Computed values

According to rev-vdW-DF2, C<sub>6</sub>H<sub>6</sub> adlayer/C49-TiSi<sub>2</sub>(021) (Si-terminated, a < c < b) (1.9 nm² surface supercell) (remark: not checked against measurements; at best metastable in rev-vdW-DF2) has a ΔE<sub>ads</sub> per adsorbate (mean, 2.6 nm^-2, negative = exothermic) of -0.41 eV.
According to detailed balance with unit sticking on optB88-vdW//rev-vdW-DF2, AlH2Cl adsorbed on Al-terminated RuAl(100) (remark: the same calculation in rev-vdW-DF2 missed its lab check on binding energies) has a log10 of the rate constant for desorption in s⁻¹ at 200 °C of -7.4, a log10 of the rate constant for desorption in s⁻¹ at 300 °C of -3.1 and a log10 of the rate constant for desorption in s⁻¹ at 400 °C of -0.1.